Calculated properties

Ni(CH2CHCH2)Cp adsorbed on Ni-terminated δ-Ni2Si(100) (axes b < a < c) precovered with 13.4 Si per nm² (in-plane cell area 1.05 nm²) was studied in rev-vdW-DF2, where its shortest Ni-Si distance (adsorbate Ni, surface Si) equals 2.24 Å, its shortest C-Si distance (adsorbate C, surface Si) equals 1.94 Å, its d_max(Ni-C) within the adsorbate equals 2.21 Å and its longest carbon-carbon bond length in the adsorbate equals 1.50 Å.